Task: estimate the r2SCAN result for InAlSb2 (space group C222) (on the lattice of InGaSb2).
Answer: average distance from each atom to its closest neighbor 2.880 angstrom and average distance from the Al site to its 6 nearest neighbors 2.934 angstrom

Task: estimate the r2SCAN result for VAg (space group P4/nmm) (lattice fixed to that of TiAg).
Answer: average distance from each atom to its closest neighbor 2.729 angstrom and average distance from the V site to its 12 nearest neighbors 2.816 angstrom

Task: estimate the r2SCAN result for CuCd2GaSe4 (space group I-42m) (lattice fixed to that of CuHg2GaSe4).
Answer: average distance from each atom to its closest neighbor 2.499 angstrom and average distance from the Cd site to its 4 nearest neighbors 2.654 angstrom

Task: estimate the r2SCAN result for TaNiSi (space group P-62m) (lattice fixed to that of ZrNiSi).
Answer: average distance from each atom to its closest neighbor 2.504 angstrom and average distance from the Ta site to its 15 nearest neighbors 2.959 angstrom

Task: estimate the r2SCAN result for Pt3In2Cu (space group P-3m1) (lattice fixed to that of Pt3Ag2Cu).
Answer: average distance from each atom to its closest neighbor 2.696 angstrom and average distance from the In site to its 12 nearest neighbors 2.826 angstrom

Q: What does rVV10 give for ZrWSe2Te2 (space group P-6m2)?
A: The average distance from each atom to its closest neighbor is 2.776 angstrom.

Task: estimate the r2SCAN result for MnRhPtAl (space group F-43m) (on the lattice of MnCoPtAl).
Answer: average distance from each atom to its closest neighbor 2.580 angstrom and average distance from the Rh site to its 8 nearest neighbors 2.580 angstrom

Q: What does HSE06 give for CsPbO6I (space group P312) (on the lattice of CsGeO6I)?
A: The average distance from each atom to its closest neighbor is 2.003 angstrom and the average distance from the Pb site to its 6 nearest neighbors is 2.093 angstrom.